GGA-PBEsol gives the band of the symmetric N-C stretch of CH3 bonded to N (3 modes per cell) at the reacting site after the step N-H* + Hf(NMe2)4 → N-Hf(NMe2)3* + HNMe2 on β-Si3N4(0001) with 6.0 NH2/nm² and 6.0 NH/nm² (lateral cell size 1.5 nm²) (remark: the product may have lower forms) a mean length of the stretching bonds of 1.445 Å.

GGA-PBEsol gives the band of the symmetric C-H stretch of CH3 bonded to Si (3 modes per cell) at the reacting site after the step O-H* + SiMe3(NMe2) → O-SiMe3* + HNMe2 on α-quartz SiO2(10-10) surface with 7.6 vicinal silanols/nm² (lateral cell size 1.3 nm²) (remark: the product may have lower forms) a mean length of the stretching bonds of 1.104 Å.

r2SCAN+rVV10 gives the band of the C-H stretch of CH bonded to two C and Ru (the higher in wavenumber of 2 such; 8 modes per cell) at the reacting site after the step RuCp2 → C10H9Ru* + H* (RuCp2 dissociates at a C-H bond of a ring) on Ir(111), with a quarter layer of O in fcc hollows (2×2) (1.0 nm² cell) (remark: the product may have lower forms) a mean length of the stretching bonds of 1.081 Å and a Cartesian force constant between the bond's two atoms (along the bond) of 33.8 eV/Å².

rev-vdW-DF2 gives the band of the symmetric B-H stretch of BH2 bonded to two Ge (one mode per cell) at the reacting site after the step BH3(g) → BH2* + H* (at the two atoms of one dimer (bare Ge and bare Ge)) on clean Ge(001)-(2×1) surface (lateral cell size 2.6 nm²) (remark: other bonds also changed, which the equation doesn't show; the product may have lower forms) a mean length of the stretching bonds of 1.209 Å.

rev-vdW-DF2 predicts that the band of the O-H stretch of OH bonded to Ga and Mo (one mode per cell) at the reacting site before the step O-MoO2Cl* + H2O → O-MoO2(OH)* + HCl (earlier: MoO2Cl2 binds at O-H and loses Cl as HCl) on amorphous InGaZnO4 slab bearing 6.9 OH per square nanometer of surface (lateral cell size 1.2 nm²) (remark: one small patch, and a learned potential made the glass) has a mean length of the stretching bonds of 0.973 Å.

GGA-PBEsol predicts that the band of the symmetric Ru-N stretch of NH2 bonded to two Ru (2 modes per cell) at the reacting site after the step N2H4 → NH2* + NH2* (N2H4 dissociates at its N-N bond) on bare Ru(0001) surface (lateral cell size 1.0 nm²) (remark: the product may have lower forms) has a mean length of the stretching bonds of 2.094 Å.

GGA-PBEsol predicts that the band of the symmetric Ir-O stretch of O bonded to C and Ir (mixed with the C-C stretch of CH3 bonded to C; one mode per cell) at the reacting site after the step Si-H* + Ir(acac)3 → Si-Ir(acac)2* + Hacac on Si(100)-(2×1), with one H on each dimer atom (1.2 nm² cell) (remark: the product may have lower forms) has a mean length of the stretching bonds of 1.995 Å.

rev-vdW-DF2 gives the band of the O-H stretch of OH bonded to three Mo (one mode per cell) at the reacting site before the step OH* → O* + H* (earlier: OH is adsorbed alone) on bare Mo(110) surface (lateral cell size 1.1 nm²) a mean length of the stretching bonds of 0.975 Å.

GGA-PBEsol predicts that the band of the antisymmetric Al-N stretch of NH bonded to three Al (one mode per cell) at the reacting site after the step N-H* + Hf(NEtMe)4 → N-Hf(NEtMe)3* + HNEtMe on AlN(10-10), with one NH2 on each top Al and one H on each top N (0.9 nm² cell) (remark: the product may have lower forms) has a mean length of the stretching bonds of 1.890 Å.

GGA-PBEsol gives the band of the antisymmetric Hf-O stretch of O bonded to three Hf (mixed with the bend of OH bonded to two Hf; the highest in wavenumber of 3 such; one mode per cell) at the reacting site after the step O-H* + O-HfCl3* → (O)2HfCl2* + HCl (earlier: HfCl4 binds at O-H and loses Cl as HCl; one surface proton had also moved) on hydroxylated m-HfO2(001) with 7.6 bridging OH/nm² (lateral cell size 1.1 nm²) (remark: the product may have lower forms) a mean length of the stretching bonds of 1.986 Å.

r2SCAN+rVV10 predicts that the band of the O-H stretch of hydrogen-bonded OH bonded to two Zr (one mode per cell) at the reacting site before the step O-H* + O-HfCl3* → (O)2HfCl2* + HCl (earlier: HfCl4 binds at O-H and loses Cl as HCl) on hydroxylated m-ZrO2(-111) with 4.5 bridging OH/nm² (lateral cell size 1.3 nm²) has a mean length of the stretching bonds of 0.969 Å, a Cartesian force constant between the bond's two atoms (along the bond) of 45.0 eV/Å² and a hydrogen-bond length from H to Cl of 2.19 Å.

r2SCAN+rVV10 gives the band of the Si-O stretch of O bonded to Al and Si (mixed with the Al-O stretch of O bonded to Al and Si; one mode per cell) at the reacting site after the step O-H* + SiMe3(NMe2) → O-SiMe3* + HNMe2 on hydroxylated α-Al2O3(1-102) surface with 4.1 terminal and 4.1 bridging OH groups per nm² (lateral cell size 1.2 nm²) (remark: the product may have lower forms) a mean length of the stretching bonds of 1.636 Å, a Cartesian force constant between the bond's two atoms (along the bond) of 25.5 eV/Å² and a share of the named motion in the band of 67 %.